DFT results

1. amorphous phase of In-Ga-Zn-O with 3:1:2 cation stoichiometry, In atom (with a share of the trapped electrons; neighbours O at 2.15, 2.16, 2.23, 2.27 and 2.30 Å; nearest metal In at 2.96 Å; 4.3 Å from the defect) at interstitial H (charge -1; as a hydroxyl; nearest metals In at 2.7 Å, In at 2.8 Å, In at 2.8 Å, Ga at 2.9 Å and Zn at 3.3 Å): r²SCAN (remark: such values missed their lab check, which had only other elements; a learned potential made the glass; it may ionize in a larger cell; metals trap two of the electrons, and in HSE06 such forms are almost never as stable as charge +1) C_Q(¹¹⁵In) 168 MHz, quadrupole asymmetry parameter η 0.26
2. a-InGaZnO4 cooled at a rate of 3 × 10¹² K/s, Zn atom (neighbours O at 1.99, 1.99 and 2.02 Å; H at 1.73 Å; nearest metal Ga at 3.08 Å; 1.73 Å from the defect) at interstitial H (charge -1; as H on metal; nearest metals Zn at 1.7 Å, Ga at 1.8 Å, Ga at 3.0 Å, Zn at 3.3 Å and Ga at 3.3 Å): r²SCAN (remark: not checked against measurements; a learned potential made the glass; usually not the lowest form at this charge; includes a lasting rearrangement of the glass; without the cell's charged background, about 0.2 eV higher per unit of positive charge; with the core hole its sign may differ) ΔEB(Zn 1s, initial state) with respect to the pristine-film Zn average 0.04 eV, initial-state ΔBE(Zn 1s) vs. the same atom without the defect 0.30 eV
3. the reaction NiCl2* → NiCl* + Cl* on Si-terminated NiSi2(111): rev-vdW-DF2 (remark: this method missed its lab check; it probably has a faster way to split) activation energy from the adsorbed reactant 0.06 eV, TS energy vs. gas-phase reactant -3.12 eV
4. gaseous Co(NH2)2, name: diamidocobalt: binary-encounter-Bethe (BEB) theory on Hartree-Fock orbitals with an ωB97M-V threshold (remark: not checked against measurements; its ionization threshold is unsure; Hartree-Fock's electronic state may differ from DFT's) total ionization cross section at an incident electron energy of 70 eV 8.34 Å², total ionization cross section at an incident electron energy of 100 eV 8.36 Å², total ionization cross section at an incident electron energy of 200 eV 7.09 Å², total ionization cross section at an incident electron energy of 500 eV 4.49 Å², total ionization cross section at an incident electron energy of 1000 eV 2.83 Å²
5. wurtzite GaN alloyed with Gd at 33.3% of the cation sites, (0001) film, εxx = εyy = +2%, single SQS cell (Ga32Gd16N48), single ferroelectric domain: GGA-PBEsol (remark: not checked against measurements) elastic stiffness coefficient c11 (Voigt notation) 206 GPa, elastic stiffness coefficient c12 (Voigt notation) 106 GPa, elastic stiffness coefficient c13 (Voigt notation) 103 GPa, elastic stiffness coefficient c33 (Voigt notation) 196 GPa, elastic stiffness coefficient c44 (Voigt notation) 64 GPa
6. gas-phase negative ion formation via e⁻ + SnI3 → SnI2 + I⁻: CCSD(T)//ωB97X-D3(BJ) (remark: not checked against measurements) thermochemical threshold at 0 K -1.99 eV
7. clean (100)-oriented TiN surface, reaction Mo(PhEt)2 → C16H19Mo* + H* (by C-H scission, on the surface's metal atoms; Mo(PhEt)2 = bis(ethylbenzene)molybdenum), in-plane cell area 1.16 nm², pressure of the gas 10 Pa: transition-state theory on r²SCAN+rVV10 (remark: this method missed its lab check on sticking probabilities; a structure isn't fully relaxed; assumes that the H is carried off; crowded by its periodic images) log10 of the net turnover frequency in s⁻¹ at 150 °C, neglecting competing reactions -0.3, log10 of the net turnover frequency in s⁻¹ at 250 °C, neglecting competing reactions -0.3, log10 of the net turnover frequency in s⁻¹ at 350 °C, neglecting competing reactions -0.5, log10 of the net turnover frequency in s⁻¹ at 450 °C, neglecting competing reactions -0.6
8. lone magnesium atom on a free-standing one-layer InSe membrane with one missing Se atom in the top face, adatom site after deposition from below: r²SCAN+rVV10 (remark: this method missed its lab check) height relative to the layer mid-plane (negative below) -3.69 Å
9. O adatom on Si-terminated CoSi2(111): r²SCAN+rVV10//rev-vdW-DF2 (remark: the same calculation in rev-vdW-DF2 missed its lab check) energy of formation from H2O(g) and H2(g) -0.13 eV
10. amorphous phase of In-Ga-Zn-O with 10:1:1 cation stoichiometry, 105 O atoms, sample 3, generated by quenching, no defect introduced: r²SCAN with semicore states (remark: such values missed their lab check; a learned potential made the glass) overall mean magnitude of the ¹⁷O NMR quadrupolar coupling C_Q 2.94 MHz, ¹⁷O QCC C_Q (mean magnitude over the 29 oxygen atoms coordinated to 3 metal centers) 4.41 MHz, ¹⁷O QCC C_Q (mean magnitude over the 76 oxygen atoms coordinated to 4 metal centers) 2.37 MHz
11. the gas-phase dissociation BF3(SMe2) → BF3 + Me2S: r²SCAN-D4//ωB97X-D3(BJ) (remark: not checked against measurements) dissociation energy at 0 K 0.51 eV
12. diamond cubic silicon, Os in an interstitial position (Os_{i}), most stable configuration of each charge state: HSE elastic dipole P at charge +2, Fermi level at the valence band maximum, with Pij = P δij (positive for expansion of the host) 1.4 eV
13. diplatinum silicide(211) (I4/mmm, no. 139), outer planes as cut: Si/Pt/Pt/Si at depths of 0.0/0.4/1.3/1.7 Å, axes: 4.0 × 4.0 × 6.0 Å: optB88-vdW//rev-vdW-DF2 (remark: not checked against measurements) electron work function 4.82 eV; vs measured: Pt2Si (I4/mmm): work function 5.6 eV (approximate mid-value of reported values)
14. reaction Cu(acac)2* → Cu(acac)* + acac* on Al-terminated θ-CuAl2(001) precovered with 2.7 C2H5 per nm², 1.83 nm² cell, acac: acetylacetonate: harmonic transition-state theory on r²SCAN+rVV10//rev-vdW-DF2 (remark: the same calculation in rev-vdW-DF2 missed its lab check on clean surfaces' barriers; the surface itself rearranges; a bond is so stretched that an adsorbate may be little more than its pieces; it may split as it lands; the saddle has no imaginary mode on a rigid slab; may be too fast, as any rise to the separated fragments isn't counted) log10 kf(200 °C) in s⁻¹ 6.6, log10 kf(300 °C) in s⁻¹ 7.6, log10 kf(400 °C) in s⁻¹ 8.3
15. the gas-phase dissociative electron attachment e⁻ + AlH3(PH3) → AlH3⁻ + PH3: B2GP-PLYP-D3(BJ)//ωB97X-D3(BJ) (remark: not checked against measurements) thermochemical threshold at 0 K 0.31 eV
16. Rh2Si (Pnma, no. 62), 0.2 atomic percent excess rhodium: RPBE + dilute-defect thermodynamics (remark: the same calculation in r2SCAN missed its lab check on diffusion in compounds; a lower path may exist) apparent activation energy for diffusion parallel to c by the Si vacancy mechanism at 300 °C, formation and migration energies combined 3.37 eV, Ea = E_f + Em for diffusion along [001] mediated by Rh antisite-vacancy pairs at 300 °C, effective value 3.01 eV, Q_eff for c-axis diffusion via divacancies at 300 °C, E_f + Em 3.32 eV